DFT results

Within r²SCAN, tetragonal Be$_{2}$LiNa$_{2}$H$_{7}$ in P$\bar{4}$2$_{1}$m is found to have a formation energy from the elements of -0.31 eV atom⁻¹.
Rb2NaAlO3 in C2/m was studied in r²SCAN, where its formation energy from the elements equals -2.13 eV atom⁻¹.
BaTi2P2O in P4/mmm was studied in r²SCAN, where its formation energy from the elements equals -1.84 eV atom⁻¹.
monoclinic CoCu$_{2}$F$_{6}$ in C2/m was studied in r2SCAN+U, where its formation energy from the elements equals -1.97 eV atom⁻¹.
Within r2SCAN+rVV10, monoclinic CeSr$_{2}$NaS$_{4}$ in P2/m is found to have a formation energy from the elements of -2.25 eV atom⁻¹.
Within r²SCAN, Rb2BeSiO4 in Fddd is found to have a formation energy from the elements of -2.58 eV atom⁻¹.
Li3Cr2US6 in C2/m was studied in r²SCAN, where its formation energy from the elements equals -1.43 eV atom⁻¹.
Na3UCl7 in P1 was studied in r2SCAN+U, where its formation energy from the elements equals -2.06 eV atom⁻¹.
Within r2SCAN+rVV10, orthorhombic Y$_{4}$Te$_{3}$Se in Cmmm is found to have a formation energy from the elements of -1.67 eV atom⁻¹.
Within r²SCAN, Nd₃CuGeS₇ in P6₃, hexagonal is found to have a formation energy from the elements of -1.71 eV atom⁻¹.
Within r2SCAN+rVV10, cubic BiPdCa in F$\bar{4}$3m is found to have a formation energy from the elements of -0.77 eV atom⁻¹.
vacancy-ordered double perovskite RuCs$_{2}$Br$_{6}$ was studied in r2SCAN+rVV10, where its formation energy from the elements equals -1.22 eV atom⁻¹.